C₆NbZr₅ (C2/m, monoclinic), (101̄) face
functional: r²SCAN
workfunction: 3.7 eV